Relaxed structures from a DFT study of these cases:
- N on Si's site with added H near the interface of SiO2 on Si(001) (model 3)
- N on Si's site near the interface of SiO2 on Si(001) (model 3)

They can include metastable forms and reference structures, such as a clean host or a free molecule. Learned potentials proposed many of the starting structures, and made any amorphous part.

A periodic cell (H7NO69Si132, charge +1, net moment 1 μB), relaxed in r2SCAN:
209
Lattice="10.8886 0 0 0 10.8886 0 0.5359 0.1607 30.0152" pbc="T T T"
O 2.775 8.227 0.168
O 8.293 2.737 0.261
Si 4.37 4.141 0.633
Si 1.621 7.132 0.604
Si 3.899 9.349 0.626
Si 1.247 1.317 0.714
Si 9.096 9.146 0.749
Si 7.219 1.596 0.773
Si 9.409 3.81 0.834
Si 7.403 7.423 0.774
Si 2.787 5.448 1.873
Si 2.791 0.071 1.976
Si 8.292 5.568 1.97
Si 0.043 8.241 1.976
Si 5.529 8.247 1.972
Si 5.646 2.812 2.068
Si 8.268 10.893 2.13
Si 10.902 2.65 2.196
Si 4.188 1.427 3.323
Si 1.448 4.129 3.342
Si 4.158 6.813 3.3
Si 1.395 9.61 3.34
Si 6.946 4.23 3.393
Si 9.679 6.826 3.397
Si 6.806 9.602 3.424
Si 9.582 1.337 3.557
Si 2.821 2.776 4.706
Si 2.745 8.192 4.678
Si 8.245 8.203 4.721
Si 5.487 0.088 4.763
Si 8.256 2.854 4.8
Si 0.124 5.473 4.78
Si 5.531 5.527 4.751
Si 0.092 10.874 4.843
Si 4.098 9.569 6.03
Si 1.455 1.414 6.09
Si 6.866 1.474 6.073
Si 4.173 4.146 6.075
Si 6.903 6.874 6.127
Si 9.642 4.179 6.198
Si 1.419 6.856 6.162
Si 9.583 9.523 6.153
Si 8.232 0.11 7.403
Si 5.468 8.247 7.395
Si 2.789 10.923 7.446
Si 10.995 2.739 7.499
Si 5.522 2.798 7.46
Si 2.842 5.495 7.481
Si 8.273 5.575 7.588
Si 10.884 8.167 7.598
Si 6.715 9.759 8.663
Si 9.633 1.34 8.839
Si 4.125 1.446 8.763
Si 1.495 4.096 8.815
Si 6.941 4.091 8.82
Si 4.243 6.843 8.832
Si 1.472 9.525 8.81
Si 9.563 6.876 9.173
H 7.538 8.909 9.541
Si 5.449 0.14 10.137
Si 8.295 2.722 10.212
Si 2.843 2.755 10.191
Si 11.053 5.396 10.219
Si 5.72 5.546 10.185
Si 2.849 8.178 10.196
Si 10.917 10.745 10.19
N 8.742 7.683 10.573
Si 7.333 6.883 11.431
Si 9.541 9.109 11.401
Si 1.502 1.267 11.503
Si 6.892 1.353 11.53
Si 4.33 4.103 11.523
Si 4.238 9.566 11.509
Si 9.723 4.022 11.581
Si 1.563 6.724 11.55
Si 5.752 8.204 12.704
Si 8.218 10.666 12.688
Si 11.1 2.627 12.883
Si 2.982 5.407 12.909
Si 11.016 8.02 12.869
Si 2.884 10.883 12.947
Si 5.604 2.743 12.983
Si 8.389 5.404 12.951
Si 9.63 1.152 13.973
Si 4.425 6.85 14.127
Si 1.492 9.385 14.13
Si 1.613 4.006 14.23
Si 7.013 4.107 14.342
Si 6.923 9.487 14.261
Si 4.231 1.384 14.37
Si 9.721 6.734 14.368
Si 8.431 2.562 15.446
Si 10.926 10.678 15.386
Si 2.917 8.105 15.463
Si 11.153 5.33 15.611
Si 8.303 8.153 15.649
Si 5.831 5.72 15.656
Si 5.612 10.873 15.667
Si 3.089 2.936 15.773
O 1.076 0.869 16.052
Si 10.129 3.567 16.737
Si 7.308 1.115 16.91
Si 4.267 4.6 16.871
Si 1.851 6.525 16.879
Si 4.035 9.587 16.861
Si 9.44 9.717 16.918
Si 0.85 1.958 17.233
O 2.368 2.552 17.249
Si 6.958 7.103 17.273
O 3.065 5.575 17.437
O 8.382 10.87 17.43
H 3.085 10.502 17.553
H 9.626 3.928 18.073
O 5.075 3.994 18.144
O 6.818 1.994 18.191
O 1.124 7.22 18.16
O 10.015 8.962 18.252
Si 5.401 8.516 18.381
O 0.337 1.149 18.535
Si 6.368 3.384 18.888
O 7.606 4.439 18.932
O 9.624 6.395 18.949
Si 10.671 7.647 18.952
Si 8.043 6.003 19.148
O 6 9.805 19.227
O 4.769 7.501 19.512
Si 10.954 1.193 20.13
O 5.898 3.075 20.384
O 11.099 8.087 20.447
O 9.365 1.142 20.497
O 0.712 2.568 20.646
O 7.766 6.323 20.73
Si 5.674 10.377 20.718
O 0.737 10.735 20.748
O 4.687 0.765 20.762
O 3.297 2.956 20.981
Si 4.569 7.644 21.123
Si 4.748 2.319 21.226
O 1.609 4.937 21.402
Si 10.967 9.398 21.393
O 7.067 10.859 21.354
Si 1.819 3.317 21.546
O 3.045 7.243 21.48
O 4.941 9.173 21.529
Si 8.625 0.212 21.617
O 9.382 9.669 21.625
O 5.529 6.647 21.945
Si 7.028 6.101 22.166
Si 2.342 6.051 22.32
O 7.003 4.543 22.628
O 5.226 2.51 22.764
O 0.799 9.135 22.805
O 1.571 2.777 23.046
O 8.772 0.92 23.056
O 3.493 5.233 23.115
O 1.357 6.666 23.438
O 7.698 6.963 23.365
Si 6.22 3.49 23.592
H 2.016 3.189 23.793
Si 0.666 8.026 23.969
O 10.019 7.7 24.262
O 7.235 2.555 24.431
Si 8.106 1.194 24.494
O 5.355 4.346 24.666
Si 3.939 5.112 24.652
Si 8.569 7.209 24.706
O 7.187 10.803 24.926
O 2.76 4.213 25.324
O 4.063 6.569 25.33
O 1.335 8.576 25.317
O 9.326 1.426 25.531
O 8.681 5.806 25.529
O 7.954 8.367 25.674
O 5.433 8.837 25.728
Si 6.882 9.558 25.923
H 2.783 10.588 25.855
O 0.748 2.711 26.155
Si 4.54 7.665 26.422
Si 2.122 9.419 26.446
Si 10.152 2.243 26.642
Si 2.028 3.581 26.615
O 9.341 3.609 26.999
Si 8.947 5.187 26.999
O 3.244 8.398 27.066
O 3.098 2.623 27.355
O 5.272 4.165 27.437
O 6.918 10.189 27.43
O 5.399 6.848 27.542
O 1.622 4.793 27.599
O 1.083 9.944 27.584
O 10.164 6.035 27.693
O 5.362 1.461 27.757
O 10.359 1.208 27.883
O 7.594 5.359 27.866
Si 4.549 2.831 28.025
Si 6.008 5.458 28.109
Si 6.139 0.238 28.491
Si 0.56 5.542 28.552
Si 11.01 10.779 28.577
O 9.88 9.777 29.194
O 1.35 6.746 29.295
O 5.08 10.204 29.309
H 7.645 7.348 29.358
O 7.194 0.932 29.502
O 4.387 3.128 29.617
O 10.893 4.474 29.628
H 2.298 2.429 29.741
O 5.733 5.383 29.719
O 0.932 0.349 29.902

A periodic cell (H7NO69Si132, charge -2), relaxed in r2SCAN:
209
Lattice="10.8886 0 0 0 10.8886 0 0.5359 0.1607 30.0152" pbc="T T T"
O 2.778 8.227 0.162
O 8.291 2.737 0.263
Si 4.375 4.141 0.69
Si 1.63 7.139 0.658
Si 3.896 9.343 0.674
Si 1.268 1.336 0.773
Si 7.223 1.603 0.827
Si 7.421 7.436 0.837
Si 9.106 9.152 0.807
Si 9.402 3.798 0.883
Si 2.784 5.446 1.895
Si 2.798 0.064 2.007
Si 8.308 5.563 1.997
Si 0.049 8.244 2.007
Si 5.526 8.252 2.002
Si 5.656 2.817 2.102
Si 10.886 2.636 2.229
Si 8.266 10.894 2.159
Si 4.154 6.815 3.332
Si 4.187 1.434 3.354
Si 1.445 4.119 3.366
Si 6.956 4.238 3.43
Si 9.684 6.829 3.431
Si 1.403 9.607 3.378
Si 6.803 9.605 3.458
Si 9.572 1.331 3.607
Si 2.818 2.778 4.713
Si 2.749 8.188 4.68
Si 8.248 8.204 4.715
Si 5.482 0.088 4.776
Si 8.255 2.861 4.807
Si 0.127 5.463 4.794
Si 5.53 5.525 4.761
Si 0.093 10.87 4.855
Si 4.089 9.565 6.043
Si 1.457 1.415 6.108
Si 6.865 1.484 6.082
Si 4.17 4.142 6.091
Si 6.909 6.879 6.136
Si 9.643 4.168 6.215
Si 1.43 6.85 6.175
Si 9.581 9.515 6.162
Si 8.234 0.109 7.383
Si 5.468 8.246 7.385
Si 2.785 10.913 7.442
Si 10.992 2.738 7.496
Si 5.521 2.797 7.453
Si 2.843 5.489 7.477
Si 8.272 5.572 7.578
Si 10.876 8.159 7.587
Si 6.732 9.748 8.646
Si 9.622 1.342 8.838
Si 4.132 1.433 8.761
Si 1.49 4.096 8.815
Si 6.943 4.087 8.815
Si 4.238 6.848 8.832
Si 1.466 9.514 8.805
Si 9.55 6.881 9.163
H 7.573 8.89 9.499
Si 5.465 0.125 10.124
Si 2.841 2.744 10.174
Si 8.289 2.723 10.19
Si 11.043 5.4 10.207
Si 5.719 5.542 10.161
Si 2.842 8.179 10.173
Si 10.903 10.731 10.163
N 8.728 7.683 10.578
Si 7.325 6.881 11.426
Si 9.531 9.102 11.399
Si 1.491 1.259 11.479
Si 6.892 1.358 11.526
Si 4.326 4.098 11.502
Si 1.563 6.729 11.541
Si 4.227 9.566 11.494
Si 9.713 4.017 11.568
Si 5.747 8.207 12.665
Si 8.214 10.657 12.659
Si 11.095 2.623 12.841
Si 11.011 8.021 12.841
Si 2.982 5.4 12.871
Si 8.379 5.396 12.922
Si 2.872 10.878 12.911
Si 5.591 2.746 12.951
Si 9.631 1.144 13.942
Si 4.42 6.854 14.092
Si 1.483 9.383 14.108
Si 1.614 3.996 14.19
Si 6.91 9.485 14.232
Si 4.212 1.39 14.337
Si 7.005 4.1 14.316
Si 9.713 6.732 14.334
Si 10.912 10.668 15.348
Si 8.423 2.552 15.394
Si 2.91 8.101 15.422
Si 11.151 5.325 15.557
Si 5.82 5.714 15.614
Si 8.288 8.146 15.605
Si 5.599 10.876 15.624
Si 3.077 2.937 15.732
O 1.058 0.832 16.073
Si 10.115 3.568 16.682
Si 4.255 4.601 16.826
Si 1.843 6.517 16.826
Si 4.034 9.578 16.824
Si 7.301 1.113 16.86
Si 9.417 9.711 16.865
Si 0.834 1.97 17.198
O 2.355 2.554 17.221
Si 6.945 7.096 17.237
O 3.057 5.577 17.415
O 8.367 10.866 17.409
H 3.095 10.48 17.552
H 9.614 3.93 18.022
O 5.06 3.998 18.119
O 1.112 7.208 18.123
O 6.815 1.993 18.16
O 9.997 8.963 18.22
Si 5.397 8.505 18.343
O 0.335 1.205 18.545
Si 6.356 3.382 18.843
O 7.593 4.437 18.935
O 9.612 6.394 18.942
Si 10.659 7.646 18.899
Si 8.024 6.008 19.116
O 5.997 9.788 19.22
O 4.765 7.503 19.507
Si 10.941 1.209 20.124
O 5.884 3.066 20.348
O 11.095 8.088 20.404
O 9.353 1.152 20.506
O 0.693 2.563 20.707
O 7.764 6.323 20.718
Si 5.666 10.37 20.695
O 0.717 10.739 20.731
O 4.676 0.757 20.751
O 3.287 2.948 20.986
Si 4.573 7.644 21.109
Si 4.747 2.314 21.2
Si 10.951 9.39 21.35
O 7.052 10.864 21.347
O 1.61 4.933 21.43
O 3.052 7.238 21.487
O 4.936 9.175 21.527
Si 8.614 0.204 21.606
Si 1.821 3.313 21.573
O 9.364 9.657 21.588
O 5.534 6.657 21.948
Si 7.035 6.106 22.153
Si 2.347 6.055 22.335
O 6.998 4.546 22.62
O 5.231 2.507 22.738
O 0.778 9.13 22.768
O 8.768 0.879 23.061
O 1.603 2.783 23.083
O 3.491 5.239 23.138
O 1.352 6.679 23.44
O 7.711 6.954 23.365
Si 6.219 3.484 23.576
H 2.026 3.223 23.827
Si 0.661 8.046 23.957
O 10.017 7.722 24.267
O 7.241 2.547 24.401
Si 8.113 1.187 24.499
O 5.352 4.324 24.659
Si 3.944 5.109 24.675
Si 8.569 7.214 24.717
O 7.188 10.81 24.953
O 4.093 6.57 25.335
O 1.35 8.622 25.281
O 2.759 4.226 25.351
O 9.344 1.448 25.511
O 8.699 5.818 25.541
O 7.945 8.374 25.672
O 5.43 8.845 25.761
H 2.811 10.589 25.891
Si 6.879 9.568 25.963
O 0.756 2.722 26.177
Si 4.542 7.662 26.451
Si 2.118 9.428 26.459
Si 10.155 2.248 26.656
Si 2.034 3.59 26.656
O 9.334 3.613 26.987
Si 8.957 5.196 27.022
O 3.222 8.377 27.059
O 3.114 2.63 27.37
O 5.283 4.166 27.446
O 6.921 10.199 27.459
O 1.622 4.801 27.628
O 5.396 6.843 27.562
O 1.056 9.946 27.563
O 10.182 6.031 27.702
O 5.365 1.456 27.771
O 10.344 1.196 27.871
O 7.593 5.372 27.86
Si 4.565 2.832 28.059
Si 6.01 5.454 28.148
Si 6.137 0.242 28.544
Si 0.561 5.542 28.607
Si 11.019 10.788 28.605
O 9.906 9.796 29.236
O 1.353 6.745 29.33
O 5.075 10.198 29.33
H 7.651 7.355 29.418
O 7.19 0.949 29.531
O 4.411 3.135 29.636
O 10.873 4.459 29.641
O 5.74 5.376 29.742
H 2.327 2.489 29.842
O 1.001 0.401 29.855

A periodic cell (H7NO69Si132, charge -2), relaxed in r2SCAN:
209
Lattice="10.8886 0 0 0 10.8886 0 0.5359 0.1607 30.0152" pbc="T T T"
O 2.854 8.154 0.165
O 8.354 2.666 0.264
Si 1.704 7.064 0.65
Si 4.456 4.083 0.672
Si 3.972 9.276 0.663
Si 1.335 1.254 0.757
Si 7.285 1.528 0.817
Si 7.515 7.337 0.808
Si 9.198 9.068 0.787
Si 9.468 3.733 0.869
Si 2.874 5.378 1.887
Si 8.37 5.471 2.022
Si 0.151 8.172 2.022
Si 5.634 8.176 1.97
Si 2.868 10.879 2.014
Si 5.721 2.741 2.105
Si 8.34 10.804 2.132
Si 0.073 2.567 2.209
Si 1.532 4.038 3.341
Si 4.295 6.728 3.3
Si 4.269 1.345 3.372
Si 9.758 6.756 3.42
Si 1.527 9.518 3.42
Si 7.043 4.101 3.474
Si 6.883 9.532 3.455
Si 9.669 1.214 3.564
Si 2.895 2.702 4.73
Si 2.954 8.108 4.706
Si 8.326 8.141 4.741
Si 8.329 2.643 4.846
Si 0.213 5.385 4.752
Si 5.627 5.444 4.777
Si 5.583 10.904 4.819
Si 0.178 10.79 4.866
Si 1.54 1.33 6.125
Si 9.721 4.04 6.117
Si 4.263 4.06 6.104
Si 1.576 6.76 6.072
Si 6.969 1.274 6.242
Si 7.001 6.792 6.158
Si 9.683 9.436 6.185
Si 4.285 9.485 6.164
Si 0.174 8.027 7.449
Si 0.184 2.701 7.485
Si 5.612 2.725 7.489
Si 2.91 5.421 7.461
Si 8.417 5.439 7.475
Si 2.882 10.849 7.481
Si 5.7 8.171 7.591
Si 8.361 10.738 7.653
Si 4.229 1.362 8.807
Si 9.617 1.436 8.838
Si 1.576 4.034 8.82
Si 6.971 4.139 8.81
Si 4.23 6.818 8.837
Si 1.491 9.451 8.772
Si 9.689 6.805 8.88
H 9.753 9.713 8.877
Si 7.035 9.426 9.179
Si 10.702 10.587 9.944
Si 11.062 5.394 10.079
Si 2.879 2.676 10.199
Si 8.273 2.79 10.214
Si 5.682 5.562 10.169
Si 2.848 8.186 10.188
Si 5.548 10.932 10.197
N 7.824 8.549 10.552
Si 1.375 1.26 11.406
Si 7.035 7.151 11.393
Si 9.235 9.351 11.367
Si 4.261 4.15 11.502
Si 9.69 4.15 11.522
Si 1.453 6.772 11.48
Si 4.134 9.64 11.55
Si 6.845 1.449 11.563
Si 10.797 8.092 12.689
Si 11.048 2.71 12.793
Si 8.316 5.618 12.78
Si 5.535 8.274 12.812
Si 8.164 10.864 12.806
Si 2.755 0.101 12.909
Si 2.878 5.477 12.853
Si 5.523 2.831 12.974
Si 9.573 1.35 14.021
Si 1.304 9.465 14.002
Si 1.53 4.067 14.175
Si 6.953 4.274 14.228
Si 4.232 6.923 14.171
Si 9.633 6.828 14.309
Si 6.817 9.582 14.262
Si 4.145 1.446 14.353
Si 10.831 10.778 15.341
Si 8.324 2.739 15.441
Si 2.714 8.216 15.424
Si 11.067 5.401 15.542
Si 5.731 5.796 15.609
Si 8.217 8.238 15.616
Si 3.006 3.014 15.726
Si 5.506 10.944 15.678
O 1.042 0.854 16.101
Si 10.064 3.655 16.723
Si 4.181 4.673 16.827
Si 1.745 6.597 16.821
Si 3.909 9.641 16.848
Si 7.213 1.212 16.867
Si 9.349 9.809 16.868
Si 0.781 2.021 17.191
O 2.287 2.638 17.221
Si 6.866 7.17 17.221
O 8.312 0.097 17.399
O 2.987 5.674 17.386
H 3.017 10.541 17.635
H 9.67 4.026 18.099
O 4.959 4.067 18.137
O 1.028 7.258 18.138
O 6.717 2.054 18.188
O 9.939 9.058 18.223
Si 5.312 8.545 18.334
O 11.172 1.264 18.543
Si 6.265 3.455 18.848
O 7.512 4.501 18.899
O 9.52 6.481 18.916
Si 10.578 7.721 18.893
Si 7.941 6.071 19.094
O 5.925 9.83 19.202
O 4.746 7.524 19.519
Si 10.894 1.247 20.119
O 5.811 3.152 20.363
O 11.029 8.132 20.402
O 9.306 1.177 20.498
O 4.652 0.799 20.75
O 0.636 2.598 20.718
O 7.71 6.348 20.709
Si 5.627 10.402 20.686
O 0.678 10.78 20.724
O 3.235 2.951 21.036
Si 4.558 7.671 21.12
Si 4.711 2.349 21.216
O 7.021 10.875 21.336
O 1.583 4.958 21.42
Si 10.921 9.43 21.352
O 3.038 7.256 21.493
O 4.904 9.208 21.527
Si 8.576 0.234 21.605
Si 1.764 3.338 21.588
O 9.34 9.696 21.622
O 5.518 6.697 21.983
Si 7.016 6.119 22.155
Si 2.332 6.067 22.327
O 6.986 4.557 22.621
O 5.225 2.515 22.75
O 0.783 9.156 22.751
O 8.729 0.925 23.052
O 1.512 2.832 23.102
O 3.471 5.239 23.129
O 1.341 6.691 23.434
O 7.735 6.946 23.358
Si 6.216 3.493 23.582
H 1.976 3.245 23.838
Si 0.675 8.072 23.939
O 10.03 7.767 24.265
O 7.223 2.555 24.432
Si 8.098 1.193 24.506
O 5.351 4.343 24.656
Si 3.932 5.103 24.662
Si 8.6 7.208 24.702
O 7.19 10.796 24.948
O 1.398 8.637 25.25
O 2.767 4.188 25.334
O 4.069 6.557 25.338
O 9.339 1.431 25.515
O 8.77 5.809 25.517
O 7.955 8.347 25.668
O 5.445 8.816 25.757
Si 6.894 9.542 25.949
H 2.874 10.582 25.889
O 0.787 2.66 26.184
Si 4.554 7.636 26.449
Si 2.162 9.424 26.439
Si 2.065 3.541 26.644
Si 10.175 2.213 26.655
O 9.379 3.595 26.978
Si 9.005 5.179 26.997
O 3.243 8.365 27.064
O 3.158 2.593 27.354
O 5.328 4.122 27.426
O 6.96 10.155 27.449
O 1.087 9.94 27.529
O 1.659 4.756 27.613
O 5.409 6.802 27.551
O 10.224 6.004 27.704
O 5.408 1.41 27.752
O 7.628 5.356 27.811
O 10.35 1.157 27.875
Si 4.612 2.788 28.039
Si 6.049 5.416 28.119
Si 6.179 0.199 28.53
Si 0.605 5.496 28.596
Si 11.049 10.749 28.588
O 9.964 9.722 29.216
O 1.407 6.688 29.328
O 5.12 10.152 29.318
H 7.773 7.259 29.385
O 7.238 0.9 29.514
O 4.478 3.083 29.62
O 10.919 4.402 29.621
O 5.812 5.32 29.719
O 1.037 0.341 29.842
H 2.421 2.385 29.82

A periodic cell (H7NO69Si132, charge -2), relaxed in r2SCAN:
209
Lattice="10.8886 0 0 0 10.8886 0 0.5359 0.1607 30.0152" pbc="T T T"
O 2.854 8.231 0.164
O 8.357 2.748 0.265
Si 1.699 7.141 0.641
Si 4.454 4.151 0.675
Si 3.973 9.352 0.664
Si 1.338 1.348 0.753
Si 7.292 1.605 0.815
Si 7.515 7.439 0.825
Si 9.207 9.161 0.81
Si 9.465 3.819 0.873
Si 2.867 5.456 1.883
Si 2.88 0.081 2
Si 8.378 5.571 2.017
Si 0.157 8.258 2.021
Si 5.625 8.262 1.987
Si 8.355 0.019 2.15
Si 5.732 2.821 2.101
Si 0.079 2.663 2.211
Si 4.271 6.809 3.308
Si 4.276 1.434 3.37
Si 1.534 4.13 3.36
Si 9.772 6.846 3.424
Si 1.532 9.617 3.403
Si 7.033 4.221 3.452
Si 6.896 9.62 3.452
Si 9.673 1.343 3.586
Si 2.906 2.788 4.728
Si 2.944 8.216 4.707
Si 8.329 8.217 4.73
Si 5.603 0.107 4.803
Si 8.355 2.835 4.837
Si 0.229 5.499 4.776
Si 5.594 5.511 4.765
Si 0.21 10.911 4.837
Si 1.559 1.43 6.13
Si 4.248 4.137 6.13
Si 1.584 6.875 6.115
Si 6.966 6.864 6.119
Si 4.309 9.569 6.14
Si 9.7 9.563 6.121
Si 6.977 1.459 6.158
Si 9.735 4.209 6.183
Si 2.926 0.05 7.451
Si 8.356 0.068 7.46
Si 0.201 2.804 7.48
Si 5.615 2.803 7.506
Si 2.919 5.514 7.502
Si 8.354 5.587 7.532
Si 0.178 8.206 7.452
Si 5.704 8.247 7.541
Si 4.294 1.373 8.823
Si 9.7 1.444 8.817
Si 1.555 9.566 8.783
Si 1.511 4.176 8.852
Si 6.995 4.17 8.861
Si 4.301 6.873 8.876
Si 9.57 7.128 8.908
Si 7.257 9.468 8.912
N 8.618 8.497 9.633
Si 0.285 0.14 10.08
Si 2.967 2.816 10.128
Si 10.918 5.534 10.112
Si 5.655 10.831 10.111
Si 8.292 2.735 10.206
Si 2.844 8.188 10.189
Si 5.73 5.584 10.255
H 10.381 10.225 11.062
Si 8.69 8.55 11.411
Si 1.622 1.449 11.471
Si 6.856 1.356 11.528
Si 9.665 4.107 11.54
Si 4.313 4.152 11.528
Si 1.46 6.75 11.496
Si 4.208 9.581 11.514
Si 7.028 6.872 11.814
Si 8.09 10.581 12.627
Si 10.709 7.958 12.662
Si 11.026 2.658 12.789
Si 5.515 2.719 12.948
Si 2.854 5.404 12.854
Si 5.455 8.187 12.906
Si 2.802 10.886 12.892
Si 8.291 5.325 13.016
Si 9.547 1.11 13.858
Si 1.251 9.359 13.947
Si 1.509 3.996 14.187
Si 4.162 6.825 14.23
Si 4.14 1.362 14.347
Si 6.788 9.498 14.285
Si 6.909 4.031 14.36
Si 9.627 6.7 14.36
Si 10.802 10.665 15.298
Si 8.331 2.465 15.377
Si 2.631 8.118 15.435
Si 11.052 5.292 15.59
Si 5.713 5.69 15.631
Si 8.194 8.13 15.61
Si 2.998 2.934 15.705
Si 5.482 10.864 15.692
O 0.994 0.768 16.048
Si 10.017 3.495 16.662
Si 4.168 4.575 16.847
Si 3.853 9.559 16.825
Si 7.221 1.066 16.893
Si 1.721 6.487 16.874
Si 9.34 9.686 16.857
Si 0.764 1.918 17.161
O 2.272 2.528 17.186
Si 6.835 7.099 17.229
O 2.981 5.576 17.415
O 8.284 10.817 17.446
H 2.982 10.471 17.622
H 9.51 3.831 18.009
O 4.946 3.938 18.144
O 6.769 1.985 18.179
O 1.04 7.128 18.219
O 9.976 8.949 18.195
Si 5.266 8.487 18.322
O 11.185 1.17 18.528
Si 6.274 3.366 18.849
O 7.49 4.447 18.918
O 9.507 6.393 18.925
Si 10.574 7.626 18.92
Si 7.921 6.015 19.101
O 5.857 9.791 19.183
O 4.704 7.475 19.516
Si 10.907 1.184 20.104
O 5.836 3.054 20.367
O 10.98 8.07 20.433
O 9.318 1.13 20.479
O 0.662 2.534 20.696
O 7.69 6.327 20.71
Si 5.608 10.353 20.68
O 0.68 10.715 20.718
O 4.63 0.746 20.793
O 3.251 2.933 21.039
Si 4.526 7.626 21.116
Si 4.713 2.302 21.234
O 7.023 10.821 21.291
O 1.564 4.914 21.428
Si 10.91 9.384 21.368
O 3.002 7.227 21.495
O 4.901 9.154 21.529
Si 8.568 0.211 21.592
Si 1.769 3.294 21.581
O 9.339 9.679 21.664
O 5.482 6.642 21.969
Si 6.99 6.099 22.153
Si 2.304 6.034 22.331
O 6.982 4.537 22.615
O 5.223 2.494 22.767
O 0.791 9.12 22.76
O 8.689 0.95 23.02
O 1.519 2.784 23.095
O 3.457 5.225 23.129
O 1.317 6.654 23.447
O 7.679 6.944 23.362
Si 6.209 3.487 23.588
H 1.968 3.214 23.829
Si 0.65 8.038 23.946
O 9.994 7.748 24.227
Si 8.107 1.216 24.494
O 7.22 2.569 24.451
O 5.347 4.353 24.653
Si 3.935 5.123 24.659
Si 8.564 7.212 24.692
O 7.214 10.815 24.95
O 4.09 6.589 25.312
O 1.334 8.594 25.284
O 2.769 4.229 25.35
O 9.368 1.47 25.478
O 8.738 5.819 25.515
O 7.946 8.361 25.667
O 5.443 8.864 25.759
H 2.824 10.564 25.813
Si 6.901 9.571 25.953
O 0.793 2.714 26.195
Si 4.557 7.67 26.431
Si 2.133 9.422 26.424
Si 10.178 2.252 26.639
Si 2.072 3.587 26.662
O 9.368 3.623 26.975
Si 9.002 5.208 26.997
O 3.237 8.384 27.044
O 3.167 2.637 27.369
O 5.34 4.169 27.431
O 6.972 10.198 27.45
O 5.418 6.845 27.535
O 1.099 9.977 27.535
O 1.677 4.804 27.634
O 10.235 6.041 27.672
O 5.425 1.463 27.758
O 7.641 5.403 27.837
O 10.348 1.192 27.854
Si 4.624 2.838 28.047
Si 6.057 5.467 28.122
Si 6.199 0.25 28.531
Si 0.61 5.561 28.589
Si 11.064 10.806 28.585
O 9.981 9.793 29.235
O 1.401 6.765 29.318
O 5.138 10.208 29.319
H 7.774 7.36 29.401
O 7.257 0.955 29.517
O 4.491 3.139 29.627
O 10.915 4.485 29.625
O 5.804 5.39 29.72
O 1.056 0.434 29.824
H 2.415 2.495 29.828
